Simulation summary

1. hydroxylated m-HfO$_2$($\bar{1}$11) (2.3 terminal OH and 2.3 μ-OH per nm²), gain peak (mostly the O-H stretch of weakly hydrogen-bonded OH bonded to two Hf) in the infrared difference spectrum (after less before, reacting groups only, field normal to the surface, 20 cm-1 line width) of the step O-H* + HfI4 → O-HfI3* + HI, in-plane cell area of 1.3 nm²: r²SCAN+rVV10 (remark: such values missed their lab check in r2SCAN+rVV10; the product may have lower forms) harmonic wavenumber 3609 cm-1
2. elementary step N$_2$H$_4$* → NH$_2$NH* + H* on F-covered Ir(111) with 13.6 preadsorbed F atoms per nm², in-plane cell area 1.03 nm²: harmonic transition-state theory on r²SCAN+rVV10//rev-vdW-DF2 (remark: the same calculation in rev-vdW-DF2 missed its lab check on clean surfaces' barriers) log10 of the forward rate constant in s⁻¹ (200 °C) -11.3, log10 of the forward rate constant in s⁻¹ (300 °C) -7.0, log10 of the forward rate constant in s⁻¹ (400 °C) -3.9, log10 of the backward rate constant in s⁻¹ (300 °C, per site at unit coverages) 2.6
3. oxygen vacancy with incorporated nitrogen near the interface between amorphous HfO$_2$ and the amorphous InGaZn$_4$O$_7$ beneath it, distance from interface 1 into the amorphous InGaZn$_4$O$_7$: 2.7 Å: HSE06 hybrid DFT (remark: one site in one model; this method missed its lab check) isotropic N-14 hyperfine coupling of the atom with the most spin (charge state +2) 41.5 MHz
4. amorphous Al$_2$O$_3$ with 7.2 OH/nm², reaction C2H5O* + H* → EtOH at a full inhibitor layer of ethanol (bound by EtOH + OH* → C2H5O* + H2O; 5.4 per nm²), A = 1.11 nm² per cell: r²SCAN+rVV10 (remark: one patch of a glass that a learned potential made; the slab has a lower form) H-O distance at the transition state (a bond that the reaction forms) 1.23 Å, O-H distance at the transition state (a bond that the reaction breaks) 1.20 Å, O-Al distance at the transition state (a bond that the reaction breaks) 1.93 Å, lower bound on the transition state's imaginary frequency 829 cm-1, zero-point correction to the activation barrier -0.10 eV
5. a Ga dangling bond (backed by three N) near the interface of Si3N4 on the polar faces of GaN, 0.6 Å into the GaN from interface 1, the Ga face, (0001), of GaN against Si3N4, total charge 0, reaction: Ga• + H2 → Ga-H + H: r²SCAN + harmonic transition-state theory (remark: one path at one site in one model; a route with other bond changes is lower; the released atom ends up bonded, not free; an end point may not be fully relaxed; only H's modes are counted; no tunnelling; not checked against measurements) kinetic isotope effect on the reverse rate, hydrogen over deuterium (at 125 °C) 2.7, kinetic isotope effect on the reverse rate, hydrogen over deuterium (at 400 °C) 1.9
6. amorphous InGaZnO4, reaction Ga-O + HF → Ga-F + H-O of one molecule with one Ga-O bond, at one 1.84 Å bond picked as typical, with the attacked Ga bonded to 4 O, and the leaving O to 2 Ga and 2 In at angles of 104°, 121° and 135° to the bond: r²SCAN+rVV10 (remark: this method missed its lab check on reaction energies; a learned potential made the glass; other bonds change too; the search is unsure in glasses with a metal; the molecule falls apart with no barrier; the attacked bond doesn't fully break) reaction energy (from the free gas and the empty glass, negative if favourable) -0.47 eV
7. gas-phase dissociative ionization e⁻ + Ru(EtCp)(CO)2 → Ru(EtCp)(CO) + CO⁺ + 2 e⁻: PBE0-D3(BJ)//ωB97X-D3(BJ) (remark: not checked against measurements) thermochemical threshold energy at 0 K 16.40 eV
8. bare W(110) slab, C atom (in C6H15NSi; bonded to 3 H and C; one of 3 alike) of reacted SiH3(NiPr2) (split into C6H16NSi (on W) and H (on W)), at a coverage of 0.88/nm²: RPBE ΔSCF on r²SCAN+rVV10 geometries (remark: its lab check passed, but had no case like this; other products may be lower; the hole is probably overscreened in this small cell; a charge-transfer final state, so the main line may lie higher) core-level C 1s binding energy (from the Fermi level, calibrated to one measured line) 285.24 eV